DFT results

Experiment gives GeCrTe3 (R-3) a band gap of 0.6 eV (indirect, approximate). r2SCAN+rVV10 predicts that GeCrTe3 (R-3) has a calculated bandgap of 0.5 eV.
r2SCAN predicts that Sn-site Ga (GaSn) in rhombohedral SnMg2SiO6 (No. 146) (site fraction 1/4) has a unit-cell edge length a of 5.002 Å, a length of lattice vector c of 13.61 Å, an average distance from the dopant site to its 6 nearest neighbors of 2.005 Å and a relative variation of the volume per atom of -1.214 %.
PBEsol predicts that the (110) tetragonal CrTiN2 surface (No. 123) (film thickness 8.3 Å) has an average nearest-neighbor distance of 2.015 Å, a height difference between the highest and lowest nuclei in the film of 6.322 Å and a shortest interatomic distance d_min of 1.941 Å.
PBEsol gives the (010) surface of Sc2TiSiO7 (Cm) (4.4 Å film) a calculated minimum direct energy gap of 3.128 eV.